First-principles data

With transition-state theory on optB88-vdW//r2SCAN+rVV10, we obtain for the reaction Hf(NMe2)4 → C8H23HfN4* + H* (by C-H scission; Hf(NMe2)4 = tetrakis(dimethylamido)hafnium) at a full inhibitor layer of C6H6 (bound by C6H6 → C6H5* + ½ H2; 2.7 per nm²) on bare W(110) (1.48 nm² cell, gas at 10 Pa) (remark: not checked against measurements; a product has no bond to the surface, and might desorb; with estimated vibrations) a log10 of the reverse rate constant in s⁻¹ (250 °C) of 8.8.
Calculations on the reaction O-H* + HfCl4 → O-HfCl3* + HCl at a full inhibitor layer of trimethoxy(propyl)silane (bound by Si(nPr)(OMe)3 + H* → SiC5H13O2* + CH4O; 1.8 per nm²) on TiN(111), with a full layer of O in the places of the next N, and H on one O in three (1.62 nm² cell, gas at 10 Pa) with transition-state theory on r2SCAN+rVV10 (remark: not checked against measurements; an unconfirmed saddle; other bonds change too; with estimated vibrations) yield a log10 of the reverse rate constant in s⁻¹ (250 °C) of 7.7.
With transition-state theory on rev-vdW-DF2//r2SCAN+rVV10, we obtain for the reaction Ru(cymene)(chd) → Ru(cymene)* + chd* (Ru(cymene)(chd) = (1,3-cyclohexadiene)(p-cymene)ruthenium) on bare Ru(0001) (1.01 nm² cell, gas at 10 Pa) (remark: this method missed its lab check on sticking probabilities; a higher saddle may lie on the way; crowded by its periodic images) a log10 of the reverse rate constant in s⁻¹ (250 °C) of -0.1 and a log10 of the reaction probability per collision (250 °C) of 0.0.